When [RuCl2(CO)3]2 + O3 + H2 thermal ALD of Ru on an Ru(0001) substrate, reactants dosed in the order listed (doses: 10 Pa for 2 s then 100 Pa for 10 s then 100 Pa for 10 s, with 5 s purges) is calculated with a mean-field microkinetic model on RPBE//rev-vdW-DF2 (worse than guessing on published processes) (remark: this model missed its lab check; the model has no sink for the precursor's carbon, so any that stays limits growth; unlimited, CVD-like growth from an endless supply of gas), the net growth per cycle (GPC) of Ru at 400 °C is 2.5 atoms/nm².